First-principles data

- amorphous indium zinc oxide with an atomic In:Zn ratio of 1:3, O atom (bonded to 4 Zn; 3.43 Å from the defect) at an O vacancy holding one H (charge +1; as H on metal; the missing O was bonded to 1 In and 3 Zn; nearest metals Zn at 1.9 Å, In at 2.1 Å, Zn at 2.3 Å, Zn at 2.8 Å and Zn at 3.2 Å): r²SCAN (remark: such values missed their lab check; a learned potential made the glass) C_Q(¹⁷O) -1.76 MHz, quadrupole asymmetry parameter η 0.80
- clean amorphous InGaZnO4 surface, O atom (in HO2; bonded to H and O, and to Zn of the surface) of reacted H2O2 (split into HO2 (on Zn) and H (on O)), θ = 0.86 nm⁻²: HSE06 ΔSCF on r²SCAN+rVV10 geometries (remark: not checked against measurements; one small patch, and a learned potential made the glass; other products may be lower; less sure, as electrons probably drifted into a level that the hole pulls down) ΔEB(O 1s) relative to gas-phase H2O2 (O bonded to H and O) -0.70 eV
- the reaction Ta(HI)N* → TaN* + HI* on N-terminated ε-TaN(10-11): RPBE//rev-vdW-DF2 (remark: the saddle is mainly another motion than the bond's breaking; further bonds break past the saddle) ETS − EIS, with the adsorbed reactant as initial state 0.52 eV
- (Mg, Hf)-codoped w-AlN with Mg on 8.33% and Hf on 8.33% of cation sites, fully relaxed, single Al40Mg4Hf4N48 SQS, single domain: DFT-LDA (remark: not checked against measurements) e33 2.07 C/m2, e31 -0.73 C/m2, e15 -0.35 C/m2, effective piezoelectric stress coefficient e31,f of a clamped film -1.60 C/m2
- EtCOOH adsorbed on TiN(111), with a full layer of O in the places of the next N, and H on one O in three, coverage 1.08 per nm², intact: vdW-DF2 (remark: not checked against measurements; an idealized termination) adsorption energy E_ads (negative = exothermic) -0.87 eV
- reaction Cu(acac)2* → Cu(acac)* + acac* on Al-terminated θ-CuAl2(001) precovered with 1.6 acac per nm², 1.83 nm² cell, acac: acetylacetonate: harmonic transition-state theory on r²SCAN+rVV10//rev-vdW-DF2 (remark: the same calculation in rev-vdW-DF2 missed its lab check on clean surfaces' barriers; the barrier may be far too high, as the path may not begin at the reactant's lowest pose; the saddle has no imaginary mode on a rigid slab; the surface itself rearranges; may be too fast, as any rise to the separated fragments isn't counted) decadic logarithm of the reactive sticking coefficient at 300 °C in the absence of blocking by the layer 0.0
- clean (0001) surface of β-Si3N4, Cl atom (bonded to Si of the surface) of reacted BCl3 (split into BCl2 (on N and Si) and Cl (on Si)), θ = 0.67 nm⁻²: r²SCAN on r²SCAN+rVV10 geometries (remark: the surface is metastable, as it has a lower form; other products may be lower) Q_Bader of Cl (ground state) -0.74 e, Q_Bader of Cl (final state, incl. core-hole charge) 0.02 e, gain in QTAIM electron population of the adsorbate due to the core hole (exaggerates the charge transfer) 0.21
- the gas-phase dissociative ionization e⁻ + ZrCl2(NEt2) → ZrCl2⁺ + NEt2 + 2 e⁻: r²SCAN-D4//ωB97X-D3(BJ) (remark: not checked against measurements) thermodynamic threshold (T = 0 K) 11.14 eV
- AlRh (Pm-3m, cubic), F randomly substituted for Rh, mean over directions with stationary atoms, defect-to-lattice-site ratio 2.8:100, or 6% of the rhodium positions: LDA + Kubo-Greenwood on PBEsol geometries (remark: not checked against measurements; many defects may have changed form on relaxing) residual resistivity ρ0 75.7 μΩ·cm, residual resistivity per unit defect concentration 27 μΩ cm per % of sites
- *CHCHCHCCHCHC → *CCHCHCCHCHC + *H over Rh(211): rev-vdW-DF2 (remark: this method missed its lab check) ETS − EIS, with the adsorbed reactant as initial state 0.12 eV
- gaseous MoCl(CO)4, name: tetracarbonylchloromolybdenum: binary-encounter-Bethe (BEB) theory on Hartree-Fock orbitals with an ωB97M-V threshold (remark: not checked against measurements; Hartree-Fock's electronic state may differ from DFT's) electron-impact total ionization cross section (TICS) at 10 eV 0.198 Å², electron-impact total ionization cross section (TICS) at 12 eV 0.831 Å², electron-impact total ionization cross section (TICS) at 15 eV 2.37 Å², electron-impact total ionization cross section (TICS) at 20 eV 5.14 Å², electron-impact total ionization cross section (TICS) at 30 eV 10.6 Å², electron-impact total ionization cross section (TICS) at 50 eV 15.7 Å²
- an O vacancy near the interface of SiO2 on Si0.75Ge0.25(001) strained to Si, 5.7 Å into the amorphous SiO2 from interface 1, total charge 0, reaction: Si-Si + H2 → Si-H + H-Si: HSE (remark: one path at one site in one model; not checked against measurements) ΔEIS vs. neutral site + H2(g) 0.63 eV, relative energy of the transition state (zero: separated neutral site and H2 gas molecule) 2.33 eV, final-state energy relative to the isolated neutral site and gas-phase H2 -1.21 eV
- low quartz (SiO2), P–N complex (P_Si–N_O), charge -1, spin 1/2, about C1 symmetry, nucleus: P with 1 N at 1.56 Å and 3 O at 1.65 to 1.79 Å, part of the defect and with the most spin: HSE (remark: this charge is never the stable one) Voronoi atomic spin population ρ 0.487 electrons, PAW-sphere s spin population of the atom 0.127 electrons, net p-electron spin within the atom's projector augmented-wave sphere 0.173 electrons, Nd↑ − Nd↓ in the atom's PAW sphere 0.032 electrons
- dissociative electron attachment to gas-phase TiFCl2 yielding F⁻ and TiCl2: PBE0-D3(BJ)//ωB97X-D3(BJ) (remark: not checked against measurements) thermodynamic threshold (T = 0 K) 2.73 eV
- gas-phase dissociative electron attachment e⁻ + Zr(OMe)2 → Zr(OMe) + OCH3⁻: CCSD(T)//ωB97X-D3(BJ) (remark: not checked against measurements; a ground state's spin is unsure) thermodynamic threshold (T = 0 K) 3.38 eV
- bare NiSi(010), in the setting Pnma, whose b is the shortest axis, surface Si atom (bonded to 4 Ni and Si, and to O of the adsorbate; level with the adsorbate-free surface's top heavy atom) beside reacted MoOCl4 (split into Cl3MoO (on Ni and Si) and Cl (on Si)), coverage 0.89 per nm²: r²SCAN on r²SCAN+rVV10 geometries (remark: the thin slab distorts; the surface is metastable, as it has a lower form; other products may be lower) Q_Bader of Si (ground state) 1.02 e, Q_Bader of Si (final state, incl. core-hole charge) 0.38 e
- gaseous RhCl(PF3), name: chloro(trifluorophosphine)rhodium: binary-encounter-Bethe (BEB) theory on Hartree-Fock orbitals with an ωB97M-V threshold (remark: not checked against measurements; Hartree-Fock's electronic state may differ from DFT's; a ground state's spin is unsure) peak total electron-impact ionisation cross-section 12.9 Å², incident electron energy at maximum ionization cross section 90 eV
- gaseous BH(CO), name: carbonylhydridoboron: ωB97M-V//ωB97X-D3(BJ) ground-state 2S + 1 value 3
- CH3NCH2* + O* → CH3NCH* + OH* on Mo(111): rev-vdW-DF2 (remark: this method missed its lab check) ETS − EIS, with the reactants adsorbed separately as the initial state 1.03 eV
- fcc Cu, substitutional Li atom (Li_Cu): GGA-PBEsol (remark: this method missed its lab check) triply degenerate eigenvalue of the elastic dipole tensor (> 0 for dilatation of the crystal) 0.3 eV
- a-MoO3 with 4.1 OH/nm² (Mo native oxide model), bis(ethylcyclopentadienyl)ruthenium adsorbed, in-plane cell area 1.46 nm², pressure of the gas 10 Pa: transition-state theory on rev-vdW-DF2//r²SCAN+rVV10 (remark: not checked against measurements; an electron probably moves on adsorption; its electronic state is in doubt; one patch of a glass that a learned potential made; the adsorbed molecule is an ion) log10 θeq of the intact molecule at 250 °C, neglecting reactions -2.5
- CO⁺ + Mo(NO) + 2e⁻ fragmentation channel of gas-phase Mo(CO)(NO) under electron impact: ωB97M-V//ωB97X-D3(BJ) (remark: not checked against measurements; a ground state's spin is unsure; spin-contaminated) thermodynamic threshold (T = 0 K) 15.19 eV
- NbLiO3 (R3c, rhombohedral), LiNbO3 structure, (0001) biaxial tension, equal in-plane strains, zero out-of-plane normal stress: RPBE (remark: past the first instability in r2SCAN) in-plane Cauchy stress (σ1 + σ2)/2 under 6% biaxial strain 7.02 GPa, in-plane Cauchy stress (σ1 + σ2)/2 under 8% biaxial strain 7.14 GPa, in-plane Cauchy stress (σ1 + σ2)/2 under 9% biaxial strain 6.98 GPa, in-plane Cauchy stress (σ1 + σ2)/2 under 10% biaxial strain 7.04 GPa, in-plane Cauchy stress (σ1 + σ2)/2 under 12% biaxial strain 10.3 GPa
- *AlHF → *AlH + *F over Ir(111): r²SCAN+rVV10//rev-vdW-DF2 (remark: this method puts whole depositions too far uphill; a bond is so stretched that an adsorbate may be little more than its pieces) energy change of the surface reaction, each species adsorbed on its own 2.60 eV